First-principles data

a-InGaZnO4 model prepared by cooling at 270 K/ps, O atom (bonded to 1 In and 2 Zn at 1.85 to 2.08 Å), quenched, defect-free, sample ID 2; r²SCAN with semicore states (remark: such values missed their lab check; a learned potential made the glass); NQCC C_Q for ¹⁷O 3.13 MHz